Computed values

## CaMgGa3 intermetallic (I-4m2)
GGA-PBEsol results
density of states within about 0.2 eV of the Fermi energy: 0.244 states/eV per atom
isotropic shear modulus μ (Hill approximation): 37.98 GPa
E_Hill: 92.19 GPa
second-order elastic constant C11: 94.17 GPa
second-order elastic constant C12: 37.47 GPa
second-order elastic constant C13: 25.02 GPa

## Ti4FeRh intermetallic (P4/mmm)
HSE12+SOC results
density of states within about 0.2 eV of the Fermi energy: 0.459 states/eV per atom